When monoclinic Na2Cd3O4 in C2/m is calculated with HSE06 hybrid DFT, the calculated energy band gap is 1.18 eV.
When tetragonal CeSmO2Cl2 in P4mm is calculated with r²SCAN+U (remark: 4f levels left out), the calculated energy band gap is 1.42 eV.
When orthorhombic Ba2OS in Pnma is calculated with HSE06 hybrid DFT, the calculated energy band gap is 3.29 eV.
We ran r2SCAN meta-GGA on rhombohedral ScAu2Zn2Ga2 in R-3m and found that its calculated energy band gap is 0.00 eV.
We ran r2SCAN meta-GGA on tetragonal Nb2VFe in P4/mmm and found that its calculated energy band gap is 0.00 eV.
When monoclinic Rb2CeAcTe4 in P2/m is calculated with HSE06 hybrid DFT, the calculated energy band gap is 2.38 eV.
When cubic Cs2RbAsCl6 in Fm-3m is calculated with HSE06 hybrid DFT, the calculated energy band gap is 4.28 eV.
When monoclinic C10H12BrNO3 in P21 is calculated with HSE06 hybrid DFT, the calculated energy band gap is 4.39 eV.
We ran HSE06 hybrid DFT on monoclinic BaLaAlTe4 in P21/m and found that its calculated energy band gap is 1.25 eV.
We ran HSE06 hybrid DFT on orthorhombic Mg2CrO2(BO3) in Pbam and found that its calculated energy band gap is 5.00 eV.
We ran r²SCAN+U on trigonal ZnCoMnF6 in P-31c and found that its calculated energy band gap is 3.26 eV.
We ran r2SCAN meta-GGA on Sc3Hf3FeTe2 in Amm2 and found that its calculated energy band gap is 0.00 eV.
When monoclinic K3Li2AuF9 in C2/m is calculated with r2SCAN meta-GGA, the calculated energy band gap is 0.63 eV.
When rhombohedral BaSrPI in R3m is calculated with r²SCAN+rVV10, the calculated energy band gap is 1.67 eV.
When orthorhombic ZnPt3O6 in Cmmm is calculated with GW (G₀W₀@r²SCAN), the calculated energy band gap is 1.18 eV.
When monoclinic K3Sc2PuS6 in C2/m is calculated with HSE06 hybrid DFT, the calculated energy band gap is 2.47 eV.
We ran HSE06 hybrid DFT on monoclinic CaYbI4 in C2/m and found that its calculated energy band gap is 3.10 eV.
When monoclinic TlCu(SeO4)(OH) in P21/m is calculated with r²SCAN+U, the calculated energy band gap is 2.33 eV.
When orthorhombic TlNiPu2S4 in Cmcm is calculated with HSE06 hybrid DFT, the calculated energy band gap is 0.81 eV.
When tetragonal WNi12Al3 in P4/mmm is calculated with r2SCAN meta-GGA, the calculated energy band gap is 0.00 eV.
When triclinic La2NiPuO8 in P-1 is calculated with HSE06 hybrid DFT, the calculated energy band gap is 2.23 eV.
When tetragonal BaLaIn in P4/nmm is calculated with r2SCAN meta-GGA, the calculated energy band gap is 0.00 eV.
When monoclinic Rb2Ag2MgBr6 in C2/m is calculated with HSE06 hybrid DFT, the calculated energy band gap is 3.22 eV.
When triclinic S4Br2O15 in P1 is calculated with HSE06 hybrid DFT, the calculated energy band gap is 4.11 eV.
We ran r2SCAN meta-GGA on monoclinic Rb2ScPu3O12 in C2 and found that its calculated energy band gap is 0.87 eV.
When monoclinic Cs2AcBiSe4 in P2/m is calculated with HSE06 hybrid DFT, the calculated energy band gap is 2.26 eV.
We ran HSE06 hybrid DFT on LiFeV(PO4)2(OH)2 in P1 and found that its calculated energy band gap is 3.08 eV.
We ran HSE06 hybrid DFT on trigonal CsScInCl6 in P312 and found that its calculated energy band gap is 0.96 eV.
When monoclinic V2F7 in C2/c is calculated with HSE06 hybrid DFT, the calculated energy band gap is 3.02 eV.
When Rb2HgSnTe4 in I-42m is calculated with HSE06 hybrid DFT, the calculated energy band gap is 1.24 eV.
We ran HSE06 hybrid DFT on Ba4LaPd3O12 in C2/m and found that its calculated energy band gap is 0.00 eV.
We ran HSE06 hybrid DFT on monoclinic AgScF4 in P21/c and found that its calculated energy band gap is 4.25 eV.